First-principles data

When ordered CdHf$_{0.5}$Ti$_{0.5}$O$_3$ in R3 (under uniaxial strain of -1.5% in the [0001] direction) is calculated with PBEsol, the strain energy is 1.339 meV atom⁻¹ and the applied uniaxial stress (σ > 0 for tension) is -2.184 GPa.
When HfPd$_2$Se$_6$ in C2/m (+2% biaxial (010) strain at constant perpendicular cell length) is calculated with HISS, the calculated lowest direct bandgap is 1.258 eV.